Ni3Sn4(001) surface (C2/m), 15.3 Å thick film
functional: DFT-LDA
work function Φ: 4.4 eV

YPt2Ga2(100) surface (I4/mmm), 8.3 Å thick film
functional: DFT (PBE)
surface energy σ: 1.3 J/m^2

ZrTa2Ga9(100) surface (C2/m), 6.9 Å thick film
functional: DFT (PBEsol)
surface energy σ: 1.5 J/m^2

titanium dioxide(10-11) surface (P6222), 3.9 Å thick film
functional: DFT (PBE)
calculated band gap E_g: 2.7 eV
experimental value: bulk TiO2 (phase not stated): band gap 3.21 eV (approximate)

2H ε-gallium selenide, freestanding sheet, number of layers: 1
functional: r2SCAN+D3(BJ)
remark: doubtful: it includes the strain energy of another functional's geometry
E_f: -0.6 eV per atom

cesium iodide, (110)-oriented film, thickness ~10 Å, Rb replacing the outermost Cs atoms
functional: DFT-LDA
IP: 5.0 eV

W2MoTe2S2Se2, freestanding sheet
functional: r2SCAN meta-GGA
E_f: -0.6 eV per atom

GaAlNAs(11-20) surface (R3m), 7.1 Å thick film
functional: revPBE
IP: 4.7 eV

alpha′-gallium(III) sulfide (Cc)
functional: DFT (PBEsol)
minimum interatomic distance: 2.226 Å

WZ aluminum arsenide(11-20) surface, 10.0 Å thick film
functional: r2SCAN+D3(BJ)
IP: 5.7 eV
experimental value: AlAs (F-43m): ionisation energy 6 eV

ordered Ga0.2Al0.8As0.2P0.8 (I-4)
functional: HSE06@PBE
calculated band gap E_g: 2.2 eV

ordered Hf0.25Ti0.75O2 (P2), fluorine-on-oxygen substitution (F_O) (site 3 of 4), 6.25% F doping
functional: DFT (PBEsol)
net magnetic moment of the simulation cell (spin only): 1 μB
maximum atom-resolved spin moment: 0.238 μB

ordered Mg0.5Zn0.5Se (P3m1), neutral magnesium vacancy (V_Mg), periodic cell with 36 atoms
functional: DFT (PBEsol)
remark: doubtful: the moment doesn't fit the electron count, so bands are partly filled on this k-mesh
net magnetic moment of the simulation cell (spin only): 1.248 μB
maximum atom-resolved spin moment: 0.164 μB

CaPbF4(010) surface (P21/m), 5.6 Å thick film
functional: HSE06@PBE
IP: 7.4 eV

ordered PbHf0.5Ti0.5O3 (I4/m)
functional: SevenNet-l3i5 (machine-learned potential)
average volume per atom: 13 Å³ per atom

ordered Hf0.25Zr0.25Ti0.5O2 (C222), neutral titanium vacancy (V_Ti), 36-atom simulation cell, with respect to the elemental phases
functional: WC
remark: doubtful: it includes the strain energy of another functional's geometry
formation enthalpy: 12.7 eV